Computed values

1. bare Mo(110) versus amorphous HfO2 with 6.7 OH per nm², initial uptake of tetrakis(dimethylamido)hafnium after the inhibitor bis(dimethylamino)dimethylsilane (100 Pa; a layer with a one-molecule gap in each cell wherever it stays), precursor at 10 Pa: transition-state theory on optB88-vdW//r2SCAN+rVV10 (no better than guessing on published processes) (remark: r2SCAN+rVV10 missed its lab check on sticking probabilities; first steps on ideal surfaces, not a film's selectivity; one patch of a glass that a learned potential made; this approach missed its lab check on selectivity; uptake on HfO2 may be too high; uptake on Mo(110) may be too high) log10 of the ratio of the uptake rate on Mo(110) to that on HfO2 at 150 °C -1.9, log10 of the ratio of the uptake rate on Mo(110) to that on HfO2 at 250 °C -3.4, log10 of the ratio of the uptake rate on Mo(110) to that on HfO2 at 350 °C -4.5